Simulation summary

* monoclinic Cu24AsP7Se16S16 (Cm): r2SCANh enthalpy of formation -0.31 eV atom⁻¹